Relaxed structures from a DFT study of the reaction O-In(acac)2* + H2O → O-In(OH)(acac)* + Hacac (co-reactant's ligand exchange; following O-H* + In(acac)3 → O-In(acac)2* + Hacac; the grafted In is bonded to one O and one OH of the surface) on α-cristobalite SiO2(101) with 4.9 single silanols per nm²

They can include metastable forms, forms that only their symmetry keeps from distorting, and reference structures, such as a clean host or a free molecule. Many lattices were held, and may come from another functional. Learned potentials proposed many of the starting structures, and made any amorphous part.

A slab (10 C, 29 H, 1 In, 68 O and 32 Si atoms), relaxed in r2SCAN+rVV10 with the first 40 atoms held:
140
Lattice="12.8567 0 0 -2.0524 12.6918 0 0 0 25" pbc="T T F"
H 7.08 2.814 6
H 3.353 5.987 6
H -0.375 9.16 6
H 8.755 12.333 6
H 1.73 0.184 6.474
H 10.859 3.357 6.474
H 7.132 6.53 6.474
H 3.405 9.703 6.474
O 5.86 1.102 7.332
O 2.133 4.275 7.332
O 11.262 7.448 7.332
O 7.535 10.621 7.332
Si 6.589 2.542 7.355
Si 2.862 5.715 7.355
Si -0.866 8.888 7.355
Si 8.264 12.061 7.355
Si 2.254 0.295 7.843
O 9.267 0.518 7.774
Si 11.383 3.467 7.843
O 5.539 3.691 7.774
Si 7.656 6.64 7.843
O 1.812 6.864 7.774
Si 3.929 9.813 7.843
O 10.941 10.037 7.774
O 0 2.816 7.898
O 9.129 5.989 7.898
O 5.402 9.162 7.898
O 1.675 12.335 7.898
Si 5.232 0.017 8.345
O 2.383 1.84 8.29
Si 1.505 3.19 8.345
O 11.512 5.013 8.29
Si 10.634 6.363 8.345
O 7.785 8.186 8.29
Si 6.907 9.536 8.345
O 4.058 11.358 8.29
O 7.806 2.577 8.414
O 4.078 5.75 8.414
O 0.351 8.923 8.414
O 9.481 12.096 8.414
Si 5.378 4.892 8.845
Si 1.655 8.07 8.847
Si 9.103 1.717 8.859
O 10.408 2.673 8.864
O 6.681 5.847 8.867
O 2.955 9.025 8.867
Si 10.777 11.239 8.851
O -0.772 12.189 8.868
O 5.293 0.675 9.811
O 1.51 3.798 9.848
O 10.664 6.985 9.832
O 6.927 10.166 9.823
O 5.159 4.306 10.331
O 10.558 10.666 10.349
O 8.9 1.158 10.36
O 1.476 7.519 10.357
Si 4.62 0.433 11.247
O 1.743 11.719 11.177
O 0.04 2.16 11.293
Si 0.857 3.56 11.307
O 9.184 5.353 11.28
Si 10.002 6.754 11.282
O 5.492 8.548 11.32
Si 6.273 9.97 11.283
O 3.595 1.641 11.554
O 9.002 7.978 11.603
O 5.27 11.194 11.564
O -0.115 4.8 11.667
Si 9.361 1.34 11.906
Si 5.664 4.519 11.85
Si 1.968 7.733 11.882
Si 11.056 10.861 11.875
O -0.309 10.253 12.047
O 10.829 0.697 12.118
O 7.124 3.865 12.062
O 3.43 7.107 12.14
O 5.813 6.083 12.217
O 9.503 2.908 12.3
O 2.089 9.307 12.276
Si 1.226 10.661 12.278
O -1.678 12.421 12.283
O 5.737 0.417 12.402
Si 12.361 1.097 12.402
O 2.009 3.51 12.447
Si 8.658 4.277 12.378
O 11.163 6.746 12.407
Si 4.99 7.461 12.413
O 7.471 9.993 12.369
Si 3.38 2.71 12.757
O 4.61 3.765 12.822
Si -0.337 5.95 12.793
O 0.908 6.982 12.837
Si 8.756 9.096 12.755
Si 5.008 12.227 12.804
O 8.306 0.588 12.863
O 10.064 10.05 12.861
O 1.469 11.367 13.763
O 12.495 1.723 13.894
O 8.875 4.879 13.877
O 5.305 7.969 13.918
H 0.998 12.204 13.913
H 8.697 5.816 14.027
O 3.157 1.926 14.158
H 0.516 1.99 14.192
O 8.465 8.34 14.169
O 4.766 11.436 14.153
O -0.447 5.338 14.291
H 6.414 2.791 14.426
H 7.524 8.334 14.404
H 4.622 8.459 14.425
H 11.649 4.773 14.465
H 3.925 1.585 14.682
H 3.067 6.618 14.65
O 3.239 9.111 15.358
In 3.2 11.265 15.444
C 6.212 2.829 15.502
O 5.102 0.748 15.591
H 5.253 3.341 15.623
C 2.55 6.859 15.58
H 1.645 6.259 15.657
C 2.264 8.325 15.672
C 6.121 1.426 16.01
H 7.003 3.4 15.984
C 1.006 8.741 16.114
H -1.301 10.867 16.136
H 0.265 7.961 16.233
H 3.229 6.599 16.401
C 0.616 10.039 16.477
O 1.362 11.075 16.488
C 7.11 0.953 16.87
C -0.799 10.277 16.911
H 7.882 1.662 17.14
H -1.355 9.353 17.058
O 4.387 11.38 17.211
C 5.158 12.365 17.444
H -0.807 10.876 17.825
H 7.016 11.466 17.911
C 6.27 12.092 18.413
H 8.807 0.309 18.767
H 5.882 11.517 19.255

A slab (10 C, 29 H, 1 In, 68 O and 32 Si atoms), relaxed in r2SCAN+rVV10 with the first 40 atoms held:
140
Lattice="12.8567 0 0 -2.0524 12.6918 0 0 0 25" pbc="T T F"
H 7.08 2.814 6
H 3.353 5.987 6
H -0.375 9.16 6
H 8.755 12.333 6
H 1.73 0.184 6.474
H 10.859 3.357 6.474
H 7.132 6.53 6.474
H 3.405 9.703 6.474
O 5.86 1.102 7.332
O 2.133 4.275 7.332
O 11.262 7.448 7.332
O 7.535 10.621 7.332
Si 6.589 2.542 7.355
Si 2.862 5.715 7.355
Si -0.866 8.888 7.355
Si 8.264 12.061 7.355
Si 2.254 0.295 7.843
O 9.267 0.518 7.774
Si 11.383 3.467 7.843
O 5.539 3.691 7.774
Si 7.656 6.64 7.843
O 1.812 6.864 7.774
Si 3.929 9.813 7.843
O 10.941 10.037 7.774
O 0 2.816 7.898
O 9.129 5.989 7.898
O 5.402 9.162 7.898
O 1.675 12.335 7.898
Si 5.232 0.017 8.345
O 2.383 1.84 8.29
Si 1.505 3.19 8.345
O 11.512 5.013 8.29
Si 10.634 6.363 8.345
O 7.785 8.186 8.29
Si 6.907 9.536 8.345
O 4.058 11.358 8.29
O 7.806 2.577 8.414
O 4.078 5.75 8.414
O 0.351 8.923 8.414
O 9.481 12.096 8.414
Si 5.378 4.892 8.845
Si 1.655 8.07 8.847
Si 9.103 1.718 8.859
O 10.408 2.674 8.864
O 6.681 5.847 8.867
O 2.955 9.025 8.867
Si 10.777 11.239 8.851
O -0.772 12.189 8.868
O 5.29 0.674 9.812
O 1.509 3.799 9.848
O 10.663 6.986 9.832
O 6.927 10.165 9.823
O 5.159 4.306 10.331
O 10.56 10.666 10.349
O 8.901 1.159 10.36
O 1.476 7.519 10.357
Si 4.617 0.437 11.248
O 1.738 11.723 11.183
O 0.036 2.164 11.295
Si 0.855 3.563 11.307
O 9.179 5.357 11.281
Si 9.999 6.757 11.281
O 5.486 8.553 11.321
Si 6.27 9.973 11.282
O 3.594 1.647 11.553
O 9 7.982 11.601
O 5.27 11.201 11.558
O -0.117 4.804 11.665
Si 9.36 1.343 11.906
Si 5.663 4.522 11.85
Si 1.967 7.735 11.883
Si 11.055 10.862 11.875
O 10.828 0.699 12.122
O 7.122 3.868 12.065
O 3.428 7.108 12.142
O -0.311 10.254 12.053
O 5.812 6.087 12.213
O 9.502 2.911 12.299
O 2.088 9.309 12.276
Si 1.224 10.662 12.282
O -1.679 12.423 12.28
O 5.735 0.421 12.402
Si 12.361 1.099 12.403
O 2.006 3.514 12.447
Si 8.656 4.28 12.38
O 11.16 6.748 12.407
Si 4.988 7.463 12.412
O 7.467 9.996 12.369
Si 3.378 2.715 12.757
O 4.607 3.771 12.822
Si -0.339 5.953 12.792
O 0.905 6.985 12.837
Si 8.753 9.099 12.754
Si 5.006 12.23 12.801
O 8.303 0.592 12.863
O 10.06 10.054 12.861
O 1.468 11.363 13.77
O 12.498 1.722 13.897
O 8.875 4.88 13.878
O 5.305 7.968 13.918
H 0.994 12.197 13.922
H 8.701 5.818 14.028
O 4.765 11.433 14.145
O 3.155 1.93 14.158
H 0.52 1.986 14.193
O 8.462 8.342 14.167
O -0.449 5.339 14.289
H 6.407 2.803 14.415
H 7.52 8.33 14.398
H 4.624 8.462 14.424
H 11.648 4.773 14.463
H 3.924 1.587 14.681
H 3.056 6.626 14.652
O 3.234 9.114 15.357
In 3.205 11.268 15.444
C 6.208 2.835 15.491
O 5.104 0.751 15.587
H 5.248 3.342 15.618
C 2.54 6.865 15.584
H 1.632 6.268 15.657
C 2.261 8.332 15.683
C 6.128 1.43 15.994
H 6.999 3.408 15.972
C 1.012 8.75 16.147
H 0.272 7.971 16.281
H -1.276 10.938 16.287
H 3.218 6.597 16.403
C 0.632 10.048 16.52
O 1.378 11.084 16.507
C 7.134 0.957 16.834
C -0.766 10.287 17.005
H 7.909 1.667 17.088
H -1.338 9.366 17.113
O 4.418 11.385 17.194
C 5.195 12.37 17.407
H 7.078 11.499 17.82
H -0.732 10.825 17.955
C 6.331 12.101 18.348
H 8.859 0.321 18.704
H 5.974 11.505 19.19

A slab (10 C, 29 H, 1 In, 68 O and 32 Si atoms), relaxed in r2SCAN+rVV10 with the first 40 atoms held:
140
Lattice="12.8567 0 0 -2.0524 12.6918 0 0 0 25" pbc="T T F"
H 7.08 2.814 6
H 3.353 5.987 6
H -0.375 9.16 6
H 8.755 12.333 6
H 1.73 0.184 6.474
H 10.859 3.357 6.474
H 7.132 6.53 6.474
H 3.405 9.703 6.474
O 5.86 1.102 7.332
O 2.133 4.275 7.332
O 11.262 7.448 7.332
O 7.535 10.621 7.332
Si 6.589 2.542 7.355
Si 2.862 5.715 7.355
Si -0.866 8.888 7.355
Si 8.264 12.061 7.355
Si 2.254 0.295 7.843
O 9.267 0.518 7.774
Si 11.383 3.467 7.843
O 5.539 3.691 7.774
Si 7.656 6.64 7.843
O 1.812 6.864 7.774
Si 3.929 9.813 7.843
O 10.941 10.037 7.774
O 0 2.816 7.898
O 9.129 5.989 7.898
O 5.402 9.162 7.898
O 1.675 12.335 7.898
Si 5.232 0.017 8.345
O 2.383 1.84 8.29
Si 1.505 3.19 8.345
O 11.512 5.013 8.29
Si 10.634 6.363 8.345
O 7.785 8.186 8.29
Si 6.907 9.536 8.345
O 4.058 11.358 8.29
O 7.806 2.577 8.414
O 4.078 5.75 8.414
O 0.351 8.923 8.414
O 9.481 12.096 8.414
Si 5.379 4.892 8.846
Si 1.655 8.07 8.847
Si 9.103 1.717 8.859
O 10.408 2.673 8.865
O 6.681 5.847 8.867
O 2.955 9.025 8.867
Si 10.777 11.239 8.851
O -0.772 12.189 8.868
O 5.294 0.677 9.81
O 1.507 3.798 9.848
O 10.663 6.985 9.832
O 6.923 10.166 9.824
O 5.164 4.307 10.334
O 10.558 10.665 10.347
O 8.898 1.155 10.359
O 1.476 7.519 10.356
Si 4.621 0.432 11.245
O 1.747 11.716 11.169
O 0.035 2.161 11.295
Si 0.854 3.56 11.307
O 9.183 5.352 11.283
Si 10 6.754 11.282
O 5.495 8.544 11.324
Si 6.273 9.968 11.286
O 3.593 1.638 11.554
O 9.001 7.979 11.602
O 5.267 11.187 11.575
O -0.118 4.8 11.667
Si 9.36 1.336 11.904
Si 5.665 4.518 11.855
Si 1.969 7.734 11.881
Si 11.059 10.86 11.872
O -0.307 10.251 12.042
O 10.829 0.692 12.113
O 7.125 3.867 12.074
O 3.429 7.105 12.139
O 5.812 6.082 12.226
O 9.504 2.904 12.296
O 2.091 9.307 12.275
Si 1.228 10.661 12.271
O -1.675 12.42 12.278
O 5.737 0.417 12.401
Si 12.36 1.094 12.401
O 2.007 3.51 12.444
Si 8.662 4.275 12.382
O 11.162 6.749 12.406
Si 4.988 7.46 12.416
O 7.474 9.994 12.369
Si 3.376 2.708 12.755
O 4.608 3.761 12.822
Si -0.338 5.953 12.792
O 0.908 6.984 12.836
Si 8.759 9.097 12.755
Si 5.005 12.226 12.811
O 8.306 0.585 12.863
O 10.067 10.05 12.861
O 1.469 11.371 13.754
O 12.493 1.714 13.895
O 8.891 4.872 13.881
O 5.298 7.971 13.921
H 0.996 12.207 13.903
H 8.719 5.809 14.034
O 3.148 1.926 14.157
H 0.515 1.97 14.198
O 8.471 8.342 14.17
O 4.758 11.445 14.164
O -0.451 5.344 14.29
H 6.423 2.768 14.431
H 7.531 8.334 14.407
H 4.613 8.46 14.427
H 11.642 4.781 14.461
H 3.041 6.618 14.644
H 3.914 1.582 14.683
O 3.223 9.111 15.364
In 3.183 11.263 15.446
C 6.204 2.82 15.503
O 5.08 0.746 15.594
H 5.248 3.343 15.602
C 2.537 6.86 15.582
H 1.637 6.255 15.673
C 2.244 8.325 15.668
C 6.095 1.424 16.025
H 6.992 3.391 15.991
H -1.342 10.812 16.012
C 0.979 8.738 16.09
H 0.236 7.957 16.197
H 3.232 6.608 16.392
C 0.58 10.038 16.44
O 1.329 11.072 16.467
C -0.846 10.28 16.832
C 7.067 0.954 16.905
H -1.393 9.358 17.023
H 7.833 1.664 17.189
O 4.341 11.38 17.231
C 5.102 12.368 17.485
H -0.881 10.934 17.706
H 6.883 11.379 18.071
C 6.178 12.101 18.496
H 8.77 0.309 18.786
H 5.733 11.631 19.376

A slab (10 C, 29 H, 1 In, 68 O and 32 Si atoms), relaxed in r2SCAN+rVV10 with the first 40 atoms held:
140
Lattice="12.8567 0 0 -2.0524 12.6918 0 0 0 25" pbc="T T F"
H 7.08 2.814 6
H 3.353 5.987 6
H -0.375 9.16 6
H 8.755 12.333 6
H 1.73 0.184 6.474
H 10.859 3.357 6.474
H 7.132 6.53 6.474
H 3.405 9.703 6.474
O 5.86 1.102 7.332
O 2.133 4.275 7.332
O 11.262 7.448 7.332
O 7.535 10.621 7.332
Si 6.589 2.542 7.355
Si 2.862 5.715 7.355
Si -0.866 8.888 7.355
Si 8.264 12.061 7.355
Si 2.254 0.294 7.843
O 9.266 0.518 7.774
Si 11.383 3.467 7.843
O 5.539 3.691 7.774
Si 7.656 6.64 7.843
O 1.812 6.864 7.774
Si 3.929 9.813 7.843
O 10.942 10.037 7.774
O 0 2.816 7.898
O 9.129 5.989 7.898
O 5.402 9.162 7.898
O 1.675 12.335 7.898
Si 5.232 0.017 8.345
O 2.383 1.84 8.29
Si 1.505 3.19 8.345
O 11.512 5.013 8.29
Si 10.634 6.363 8.345
O 7.785 8.186 8.29
Si 6.907 9.536 8.345
O 4.058 11.358 8.29
O 7.806 2.577 8.414
O 4.078 5.75 8.414
O 0.351 8.923 8.414
O 9.48 12.096 8.414
Si 9.103 1.718 8.848
Si 10.778 11.24 8.846
O 10.408 2.672 8.868
Si 5.379 4.894 8.853
O 6.683 5.847 8.869
Si 1.648 8.068 8.859
O 2.96 9.012 8.866
O -0.774 12.194 8.868
O 5.265 0.665 9.825
O 1.561 3.819 9.83
O 10.649 6.979 9.84
O 6.956 10.155 9.831
O 8.882 1.126 10.333
O 10.553 10.662 10.333
O 5.191 4.332 10.361
O 1.427 7.528 10.368
O 0.095 2.125 11.198
O 1.893 11.556 11.175
Si 4.655 0.308 11.275
Si 0.9 3.525 11.266
O 9.272 5.282 11.3
Si 10.034 6.713 11.307
O 5.558 8.446 11.265
Si 6.331 9.87 11.286
O -0.103 4.729 11.632
O 5.293 11.052 11.637
O 3.573 1.456 11.675
O 9.007 7.897 11.69
Si 9.425 1.286 11.847
Si -1.728 10.835 11.834
Si 5.696 4.496 11.89
Si 1.949 7.692 11.896
O -0.258 10.203 11.948
O 10.9 0.648 11.987
O 3.426 7.047 12.017
O 7.166 3.868 12.101
Si 12.426 1.071 12.314
O 9.545 2.842 12.265
O -1.622 12.396 12.26
O 5.838 0.382 12.38
O 2.068 3.482 12.392
Si 8.714 4.222 12.394
O 5.771 6.036 12.363
O 11.22 6.723 12.408
Si 4.952 7.431 12.38
O 2.068 9.223 12.387
O 7.503 9.901 12.398
Si 1.253 10.635 12.373
Si 3.403 2.65 12.732
O 8.422 0.486 12.83
O 4.668 3.648 12.824
Si -0.323 5.857 12.775
Si 8.836 9.072 12.798
O 10.119 10.049 12.823
Si 5.085 12.184 12.77
O 0.947 6.852 12.86
O 1.371 11.44 13.724
O -0.258 1.793 13.761
O 8.841 4.824 13.898
O 5.154 8.066 13.864
H 4.899 8.987 14.014
O 3.231 1.976 14.241
H -0.406 4.178 14.237
O -0.623 5.119 14.198
H 9.729 5.056 14.2
O 4.867 11.431 14.187
O 8.693 8.487 14.306
H 9.255 12.072 14.39
H 0.12 1.209 14.458
H 7.876 8.009 14.489
H 7.001 2.012 14.574
H 4.216 11.859 14.781
H 3.679 2.495 14.933
C 9.487 11.769 15.414
In 0.991 12.538 15.372
O -1.163 12.604 15.364
C 7.016 1.75 15.639
H 8.919 10.869 15.644
C 10.96 11.561 15.588
O 5.165 0.276 15.681
H 7.667 0.879 15.739
H 0.739 8.11 15.924
H 10.687 9.517 16
C -1.431 10.309 15.987
C 5.62 1.415 16.057
H 9.168 12.587 16.069
H 7.425 2.597 16.187
C -0.134 9.968 16.411
O 0.843 10.777 16.551
C 4.889 2.357 16.799
C 0.16 8.539 16.751
H -0.741 7.942 16.884
O 2.827 1.197 17.034
H 5.41 3.262 17.084
C 3.594 2.169 17.321
H 0.789 8.491 17.642
H 2.134 3.622 17.841
C 3.031 3.175 18.28
H 3.741 3.96 18.536
H 2.713 2.655 19.187

A slab (10 C, 29 H, 1 In, 68 O and 32 Si atoms), relaxed in r2SCAN+rVV10 with the first 40 atoms held:
140
Lattice="12.8567 0 0 -2.0524 12.6918 0 0 0 27.5" pbc="T T F"
H 7.08 2.814 6
H 3.353 5.987 6
H -0.375 9.16 6
H 8.755 12.333 6
H 1.73 0.184 6.474
H 10.859 3.357 6.474
H 7.132 6.53 6.474
H 3.405 9.703 6.474
O 5.86 1.102 7.332
O 2.133 4.275 7.332
O 11.262 7.448 7.332
O 7.535 10.621 7.332
Si 6.589 2.542 7.355
Si 2.862 5.715 7.355
Si -0.866 8.888 7.355
Si 8.264 12.061 7.355
Si 2.254 0.295 7.843
O 9.267 0.518 7.773
Si 11.383 3.467 7.843
O 5.539 3.691 7.773
Si 7.656 6.64 7.843
O 1.812 6.864 7.773
Si 3.929 9.813 7.843
O 10.941 10.037 7.773
O 0 2.816 7.898
O 9.129 5.989 7.898
O 5.402 9.162 7.898
O 1.675 12.335 7.898
Si 5.232 0.017 8.345
O 2.383 1.84 8.29
Si 1.505 3.19 8.345
O 11.512 5.013 8.29
Si 10.634 6.363 8.345
O 7.785 8.186 8.29
Si 6.907 9.536 8.345
O 4.058 11.358 8.29
O 7.806 2.577 8.414
O 4.078 5.75 8.414
O 0.351 8.923 8.414
O 9.481 12.096 8.414
Si 5.378 4.893 8.845
Si 1.655 8.07 8.847
Si 9.102 1.717 8.859
O 10.408 2.673 8.864
O 6.681 5.847 8.867
O 2.955 9.025 8.867
Si 10.777 11.239 8.851
O -0.772 12.189 8.868
O 5.292 0.675 9.812
O 1.513 3.799 9.847
O 10.662 6.985 9.833
O 6.927 10.166 9.823
O 5.157 4.306 10.331
O 10.56 10.664 10.348
O 8.898 1.158 10.36
O 1.476 7.52 10.356
Si 4.622 0.433 11.248
O 1.745 11.718 11.178
O 0.039 2.161 11.288
Si 0.858 3.56 11.305
O 9.182 5.355 11.285
Si 10.002 6.754 11.284
O 5.494 8.546 11.318
Si 6.274 9.969 11.284
O 3.595 1.639 11.557
O 9.004 7.979 11.609
O 5.27 11.191 11.57
O -0.113 4.801 11.663
Si 9.36 1.34 11.905
Si 5.663 4.518 11.85
Si 1.969 7.733 11.881
Si 11.058 10.862 11.874
O -0.308 10.254 12.05
O 10.829 0.697 12.113
O 7.122 3.863 12.063
O 3.431 7.107 12.137
O 5.813 6.082 12.219
O 9.502 2.908 12.299
O 2.089 9.307 12.277
Si 1.227 10.661 12.279
O -1.677 12.423 12.276
O 5.739 0.417 12.403
Si 12.361 1.098 12.396
O 2.008 3.509 12.446
Si 8.656 4.276 12.38
O 11.165 6.745 12.406
Si 4.991 7.46 12.41
O 7.472 9.993 12.37
Si 3.379 2.709 12.759
O 4.609 3.764 12.823
Si -0.334 5.95 12.791
O 0.91 6.982 12.836
Si 8.758 9.099 12.76
Si 5.01 12.227 12.808
O 8.308 0.587 12.864
O 10.065 10.055 12.864
O 1.471 11.365 13.765
O 12.496 1.723 13.889
O 8.871 4.874 13.88
O 5.306 7.97 13.915
H 0.995 12.199 13.918
H 8.695 5.812 14.031
O 3.154 1.929 14.161
H 0.518 1.984 14.188
O 8.468 8.347 14.176
O 4.767 11.441 14.159
O -0.443 5.335 14.287
H 7.527 8.337 14.408
H 4.624 8.464 14.42
H 6.401 2.805 14.458
H 11.658 4.764 14.46
H 3.059 6.627 14.634
H 3.92 1.586 14.688
O 3.239 9.114 15.357
In 3.201 11.267 15.45
C 6.192 2.836 15.533
O 5.094 0.749 15.604
H 1.644 6.263 15.647
C 2.549 6.863 15.569
H 5.23 3.343 15.65
C 2.265 8.329 15.671
C 6.108 1.43 16.032
H 6.978 3.409 16.022
C 1.01 8.743 16.124
H 0.269 7.963 16.242
H -1.3 10.865 16.156
H 3.234 6.597 16.383
C 0.62 10.04 16.49
O 1.366 11.077 16.498
C 7.099 0.956 16.89
C -0.793 10.278 16.93
H -1.346 9.353 17.082
H 7.867 1.668 17.163
O 4.39 11.377 17.215
C 5.157 12.365 17.453
H -0.796 10.879 17.841
H 7.007 11.448 17.919
C 6.273 12.091 18.416
H 8.822 0.307 18.756
H 5.883 11.532 19.27

A slab (10 C, 31 H, 1 In, 69 O and 32 Si atoms), relaxed in r2SCAN+rVV10 with the first 40 atoms held:
143
Lattice="12.8567 0 0 -2.0524 12.6918 0 0 0 27.5" pbc="T T F"
H 7.08 2.814 6
H 3.353 5.987 6
H -0.375 9.16 6
H 8.755 12.333 6
H 1.73 0.184 6.474
H 10.859 3.357 6.474
H 7.132 6.53 6.474
H 3.405 9.703 6.474
O 5.86 1.102 7.332
O 2.133 4.275 7.332
O 11.262 7.448 7.332
O 7.535 10.621 7.332
Si 6.589 2.542 7.355
Si 2.862 5.715 7.355
Si -0.866 8.888 7.355
Si 8.264 12.061 7.355
Si 2.254 0.295 7.843
O 9.267 0.518 7.773
Si 11.383 3.467 7.843
O 5.539 3.691 7.773
Si 7.656 6.64 7.843
O 1.812 6.864 7.773
Si 3.929 9.813 7.843
O 10.941 10.037 7.773
O 0 2.816 7.898
O 9.129 5.989 7.898
O 5.402 9.162 7.898
O 1.675 12.335 7.898
Si 5.232 0.017 8.345
O 2.383 1.84 8.29
Si 1.505 3.19 8.345
O 11.512 5.013 8.29
Si 10.634 6.363 8.345
O 7.785 8.186 8.29
Si 6.907 9.536 8.345
O 4.058 11.358 8.29
O 7.806 2.577 8.414
O 4.078 5.75 8.414
O 0.351 8.923 8.414
O 9.481 12.096 8.414
Si 5.379 4.897 8.85
Si 1.65 8.064 8.843
Si 9.106 1.719 8.858
O 10.409 2.675 8.866
O 6.684 5.849 8.865
O 2.95 9.023 8.867
Si 10.777 11.236 8.854
O -0.773 12.19 8.867
O 5.226 0.615 9.85
O 1.5 3.816 9.837
O 10.68 7.015 9.816
O 6.972 10.185 9.809
O 1.457 7.446 10.322
O 10.567 10.654 10.349
O 8.913 1.171 10.364
O 5.182 4.365 10.362
O 5.422 8.615 11.232
Si 6.262 10.006 11.236
Si 4.607 0.462 11.333
O 0.098 2.18 11.341
Si 0.865 3.606 11.305
O 9.22 5.378 11.253
Si 10.015 6.79 11.26
O 1.663 11.797 11.414
O 5.296 11.266 11.477
O 3.666 1.736 11.646
O -0.149 4.82 11.648
O 8.989 8 11.563
Si 1.967 7.687 11.835
Si 9.388 1.369 11.903
Si 5.697 4.613 11.877
Si 11.054 10.85 11.881
O 10.857 0.737 12.123
O 7.152 3.956 12.09
O 3.438 7.072 12.078
O 2.092 9.269 12.145
O -0.335 10.207 12.088
O 5.85 6.185 12.25
O 9.516 2.938 12.293
Si 4.965 7.534 12.35
O -1.675 12.412 12.263
O 5.771 0.428 12.448
Si 12.398 1.099 12.419
O 2.045 3.652 12.41
Si 8.699 4.323 12.371
O 11.172 6.81 12.388
O 7.417 9.974 12.368
Si 1.202 10.593 12.38
Si 8.728 9.1 12.725
Si 3.4 2.859 12.787
Si -0.354 5.969 12.781
O 0.926 6.961 12.834
Si 5.057 12.238 12.766
O 8.343 0.609 12.867
O 4.644 3.892 12.867
O 10.016 10.071 12.856
O 5.231 8.164 13.832
O 12.535 1.682 13.93
O 8.983 4.938 13.856
H 8.763 5.866 14.014
H 4.965 9.091 13.975
O 1.433 11.008 13.953
O 4.879 11.311 14.042
O 8.435 8.311 14.128
H 0.556 1.964 14.214
O 3.1 2.199 14.237
O -0.518 5.353 14.27
H 7.488 8.268 14.331
H 1.99 10.362 14.445
H 11.487 4.94 14.452
H 3.805 1.693 14.67
H 2.009 12.254 14.859
H 8.655 2.638 15.097
H 1.631 7.686 15.336
O 4.564 0.131 15.51
H 10.315 2.146 15.54
H 3.303 7.185 15.484
O 3.139 9.811 15.669
C 9.273 2.166 15.861
C 2.457 7.591 16.049
In 4.41 11.571 16.016
H 8.629 9.555 16.115
C 8.742 0.798 16.155
H 8.643 12.686 16.234
H 4.062 0.092 16.336
O 7.466 0.722 16.264
C 7.594 12.435 16.338
C 2.836 8.939 16.567
C 7.305 11.112 16.699
H 9.186 2.783 16.762
H 2.171 6.898 16.838
O 6.135 10.593 16.798
C 8.442 10.181 16.994
H 9.36 10.717 17.233
H 8.165 9.517 17.815
C 2.829 9.207 17.939
O 3.39 11.529 17.914
C 3.052 10.459 18.53
H 2.561 8.391 18.598
C 2.86 10.616 20.01
H 2.139 11.417 20.195
H 2.52 9.7 20.491
H 3.806 10.936 20.454

A slab (10 C, 31 H, 1 In, 69 O and 32 Si atoms), relaxed in r2SCAN+rVV10 with the first 40 atoms held:
143
Lattice="12.8567 0 0 -2.0524 12.6918 0 0 0 27.5" pbc="T T F"
H 7.08 2.814 6
H 3.353 5.987 6
H -0.375 9.16 6
H 8.755 12.333 6
H 1.73 0.184 6.474
H 10.859 3.357 6.474
H 7.132 6.53 6.474
H 3.405 9.703 6.474
O 5.86 1.102 7.332
O 2.133 4.275 7.332
O 11.262 7.448 7.332
O 7.535 10.621 7.332
Si 6.589 2.542 7.355
Si 2.862 5.715 7.355
Si -0.866 8.888 7.355
Si 8.264 12.061 7.355
Si 2.254 0.295 7.843
O 9.267 0.518 7.773
Si 11.383 3.467 7.843
O 5.539 3.691 7.773
Si 7.656 6.64 7.843
O 1.812 6.864 7.773
Si 3.929 9.813 7.843
O 10.941 10.037 7.773
O 0 2.816 7.898
O 9.129 5.989 7.898
O 5.402 9.162 7.898
O 1.675 12.335 7.898
Si 5.232 0.017 8.345
O 2.383 1.84 8.29
Si 1.505 3.19 8.345
O 11.512 5.013 8.29
Si 10.634 6.363 8.345
O 7.785 8.186 8.29
Si 6.907 9.536 8.345
O 4.058 11.358 8.29
O 7.806 2.577 8.414
O 4.078 5.75 8.414
O 0.351 8.923 8.414
O 9.481 12.096 8.414
Si 1.65 8.065 8.842
Si 9.106 1.719 8.859
O 10.409 2.676 8.865
Si 5.379 4.897 8.855
O 6.684 5.848 8.864
O 2.951 9.023 8.867
Si 10.776 11.236 8.852
O -0.772 12.188 8.868
O 5.226 0.615 9.845
O 1.502 3.821 9.834
O 10.679 7.013 9.817
O 6.974 10.183 9.81
O 1.456 7.456 10.325
O 10.554 10.651 10.343
O 8.922 1.167 10.366
O 5.179 4.379 10.372
O 9.222 5.363 11.247
O 5.438 8.594 11.23
Si 6.268 9.991 11.237
Si 4.62 0.47 11.333
O 0.124 2.166 11.333
Si 0.879 3.599 11.307
Si 10.015 6.776 11.26
O 1.698 11.793 11.446
O 5.292 11.239 11.492
O 3.668 1.735 11.636
O 8.986 7.983 11.569
O -0.151 4.8 11.655
Si 1.962 7.691 11.838
Si 9.402 1.359 11.906
Si 5.684 4.608 11.896
Si 11.061 10.838 11.869
O -0.327 10.187 12.043
O 10.878 0.745 12.125
O 7.147 3.959 12.092
O 3.433 7.075 12.084
O 2.087 9.266 12.179
O 9.507 2.927 12.302
O 5.833 6.179 12.292
O -1.661 12.397 12.259
O 5.806 0.461 12.424
Si 12.424 1.091 12.416
O 2.058 3.656 12.409
Si 8.695 4.316 12.37
O 11.171 6.793 12.388
Si 4.959 7.536 12.36
O 7.422 9.96 12.373
Si 1.193 10.595 12.396
Si 8.738 9.09 12.726
Si 3.396 2.835 12.803
Si -0.353 5.955 12.78
O 0.921 6.953 12.829
O 10.028 10.057 12.85
Si 5.059 12.236 12.762
O 8.372 0.574 12.869
O 4.642 3.871 12.882
O 5.197 8.204 13.835
O 12.582 1.674 13.925
O 8.985 4.937 13.852
H 5.024 9.16 13.933
H 8.772 5.866 14.009
O 1.345 10.933 13.984
O 8.454 8.31 14.138
O 4.832 11.335 14.054
H 0.62 1.911 14.207
O 3.078 2.144 14.225
O -0.508 5.357 14.278
H 7.507 8.248 14.336
H 1.657 11.801 14.423
H 11.513 4.911 14.458
H 3.706 1.49 14.617
H 2.24 10.068 14.858
H 8.755 2.744 15.138
H 2.904 7.307 15.11
H 1.251 7.872 15.274
O 4.409 0.117 15.402
H 10.371 2.07 15.505
O 2.885 9.933 15.653
C 2.167 7.667 15.837
C 9.347 2.188 15.864
In 4.185 11.879 15.933
C 8.69 0.874 16.147
H 8.398 9.642 16.103
H 3.86 0.146 16.195
O 7.408 0.915 16.234
C 7.437 12.435 16.344
H 8.506 12.585 16.254
C 2.675 8.905 16.468
H 1.966 6.886 16.568
C 7.017 11.148 16.71
H 9.36 2.783 16.784
O 5.804 10.75 16.795
C 8.064 10.121 17.03
H 8.94 10.572 17.5
H 7.641 9.35 17.675
C 2.954 9.042 17.8
O 3.35 11.4 17.927
H 2.851 8.159 18.417
C 3.246 10.272 18.47
C 3.419 10.215 19.958
H 4.445 9.885 20.162
H 2.744 9.497 20.427
H 3.288 11.208 20.387
